LDA run on Ag₂HgGeSe₂Te₂(110) surface (Fmm2, no. 42), 6.1 Å film (remark: doubtful: the cells may differ in a second way, such as a distortion that only some of them made, so their differences needn't come from the stated change) finished: electron affinity (EA) = 4.54 eV
vdW-DF3-opt2 run on Sc₂SbTe (P4/mmm, no. 123) (remark: doubtful) finished: density of states N(E) averaged over approximately EF ± 0.4 eV = 0.531 states/eV per atom
vdW-DF run on VHf₄TaC₆ (P1, no. 1), neutral Hf vacancy defect (site 4 of 4), 36-atom cell, from the pure elements (remark: doubtful: it includes the strain energy of another functional's geometry) finished: formation energy = 6.79 eV
r²SCAN run on ZnAl₂Te₄ (P4̄2m, no. 111), Ni dopant on an Al site, 1 in 8 finished: M_tot per cell = 3 Bohr magnetons, largest on-site spin moment = 1.307 Bohr magnetons
HSE06 run on Pb₃ZnSTe₃(010) surface (Amm2, no. 38), 11.8 Å film finished: VBM depth below vacuum = 5.18 eV
HSE06 run on AgZnGaS₃(010) surface (Cm, no. 8), 5.7 Å film finished: calculated Eg^dir = 2.991 eV
LDA run on MgNi4P2 (P42/mnm) finished: density of states N(E) averaged over approximately EF ± 0.4 eV = 0.525 states/eV per atom
HSEsol+SOC run on LuCu₂Si₂(100) surface (I4/mmm, no. 139), 3.9 Å film finished: calculated band gap = 0.00 eV [measured: bulk LuCu2Si2 (I4/mmm): band gap = 0 eV (a metal, no gap)]